First-principles data

monoclinic Te11Se [C2, #5] was studied in PBE+D3(BJ), where its theoretical density equals 6.512 g/cm³, its nearest-neighbor distance averaged over all atoms equals 2.848 Å, its cell parameter a equals 14.87 Å, its cell parameter along the b axis equals 8.601 Å, its c equals 5.911 Å and its angle between the a and c axes of the conventional cell equals 90.13 deg.
Within DFT-LDA, a sheet of Ga2SeS [P3m1] (2 layers) is found to have a cleavage energy of 0.14 J/m2.
A slab cut parallel to the (10-10) plane of barium chloride (thickness t ≈ 14 Å) was studied in DFT (PBEsol), where its cell parameter a equals 4.587 Å, its cell parameter along the b axis equals 7.991 Å, its nearest-neighbor distance averaged over all atoms equals 3.052 Å and its thickness t measured between outermost atomic centres equals 12.59 Å.
Within SevenNet-0 (machine-learned potential), tetragonal LaScCo2Te2 [P-4m2, #115] is found to have a ΔH_mix relative to ScCoTe (F-43m) and LaCoTe (F-43m) of 23.95 meV per atom.
trigonal SnSiGe2 [P3m1, #156] was studied in DFT (PBE), where its cell parameter a equals 4.179 Å and its c equals 20.52 Å.
An atomically thin sheet of rhombohedral TlGaTeS [R3m, #160] (2-layer) was studied in DFT-LDA (remark: doubtful: it includes the strain energy of another functional's geometry), where its cleavage energy equals 0.24 J/m2.
The point defect In(Pb) (site 2 of 2) in tetragonal PZT 50/50 [P4mm, #99] (1 in every 8 substituted) was studied in MACE-MPA-0 (machine-learned potential), where its substitution energy E_sub equals 0.82 eV.
Within PBEsol+D3, the point defect V(Zn)^{0} in rhombohedral zinc germanium nitride [R-3m, #166] (28-atom cell, μi = μi(pure element)) (remark: doubtful: it includes the strain energy of another functional's geometry) is found to have an E_f of 2.65 eV.